Simulation summary

1. In5SnSb3Te [P1], -1.2% uniaxial strain along [010]: GGA-PBEsol ΔE vs. the undeformed cell 0.703 meV atom⁻¹, σ (uniaxial, tension positive) -0.528 GPa
2. CaPbTi2O6 [Pmm2]: DD-RSH-CAM calculated E_gap 5.0 eV
3. BaMgAg [P4/nmm]: HSE softest optical mode frequency at q = 0 (negative if unstable) 52.01 cm^-1
4. Li2AgAsS4 [I-42m], +4.5% biaxial strain in the (100) plane, other dimensions held: HSE03+SOC calculated E_gap 2.2 eV
5. CdAl2Te2Se2 [C2]: r²SCAN me* 0.22 m_0
6. Zn3PI3 [Pm]: GGA-PBEsol me* 0.17 m_0
7. AuMg4 [I4/mmm]: r²SCAN softest optical mode frequency at q = 0 (negative if unstable) 81.92 cm^-1
8. LiHfPtIn [F-43m]: r²SCAN directional harmonic mean hole mass ⟨1/mh*⟩⁻¹ 0.543 m_0
9. Y4Zr2C5N [Cm]: PET-OMat-S (machine-learned potential) V/N 15 Å³ per atom
10. V2Mo3 [R-3m]: r²SCAN length of lattice vector a 4.340 angstrom, unit cell dimension c 13.44 angstrom, mass density 8.855 g cm⁻³, mean nearest-neighbour distance 2.652 angstrom
11. ScSb3Se2Te4 [R3m]: rVV10 formation enthalpy -0.5 eV per atom
12. Sr2CuGa [R3m]: GGA-PBEsol in-plane ρ0 × λ (⊥ c) 22.49 10⁻¹⁶ Ω m², (ρλ)_c 23.45 10⁻¹⁶ Ω m², polycrystalline Poisson's ratio ν (Hill average) 0.312, polycrystalline longitudinal sound velocity 2.929 km s⁻¹, vt (polycrystal) 1.531 km s⁻¹, θD from elastic constants 160.8 K
13. Ir2InSn [P4/mmm]: HSE V/N 17 Å³ per atom
14. Pb3Ge11 [R3m]: r²SCAN formation enthalpy 0.2 eV per atom
15. ordered SnS0.25Se0.75 [R-3m], on the lattice of Pb4SSe3: PET-OMat-S (machine-learned potential) softest optical mode frequency at q = 0 (negative if unstable) -76.41 cm^-1
16. SrZn2GeP [I4mm]: HSE density of states within about 0.2 eV of the Fermi energy 0.142 states/eV per atom
17. Ga4N3P [I-42m]: HSE12 calculated minimum direct energy gap 2.068 eV
18. Y2ScNa3O6 [C2/m]: HSE calculated minimum direct energy gap 6.171 eV
19. Sc2S [P4/nmm]: HSE03 V/N 20 Å³ per atom
20. PtNi3Ge2 [P4mm]: r²SCAN V/N 13 Å³ per atom
21. Mo2GaC MAX phase [P63/mmc], +2% biaxial strain in the (0001) plane: GGA-PBEsol (remark: without LO-TO splitting) highest optical phonon frequency at Γ 608 cm^-1
22. HfZrB4 [Immm]: GGA-PBEsol formation enthalpy -1.1 eV per atom
23. HfIn2Sn [I-4m2]: HISS V/N 22 Å³ per atom
24. InLaPt4 [F-43m]: GGA-PBEsol calculated E_gap 0.0 eV
25. HfZr2VN4 [I4/mmm], on the lattice of HfZr2NbN4: r²SCAN density of states within about 0.2 eV of the Fermi energy 0.279 states/eV per atom, spin polarization around the Fermi energy 4.54 %, max. atomic spin moment ms 1.977 μ_B
26. LuInTa2O8 [Cm]: r²SCAN directional harmonic mean hole mass ⟨1/mh*⟩⁻¹ 4.190 m_0
27. Ni2Ag3 [R-3m]: rev-vdW-DF2 (remark: doubtful: it includes the strain energy of another functional's geometry) formation enthalpy 0.2 eV per atom
28. LiAg3ZrSe4 [P-43m]: GGA-PBEsol softest optical mode frequency at q = 0 (negative if unstable) 37.22 cm^-1, mean high-frequency relative permittivity 6.497, zero-frequency electronic refractive index (directional average) 2.549, birefringence Δn (ne − no) 0.000
29. ZnAl2Te4 [P-42m]: DFT-LDA formation enthalpy -0.4 eV per atom
30. TiTaNbAl9 [Fmm2]: GGA-PBEsol room-temperature resistivity 22 micro-ohm cm
31. RbBiSe2 [R-3m]: GGA-PBEsol softest optical mode frequency at q = 0 (negative if unstable) 56.39 cm^-1, mean high-frequency relative permittivity 9.267, zero-frequency electronic refractive index (directional average) 3.044
32. RhAl3S6 [R-3]: r²SCAN softest optical mode frequency at q = 0 (negative if unstable) 155.4 cm^-1, mean high-frequency relative permittivity 9.593, zero-frequency electronic refractive index (directional average) 3.097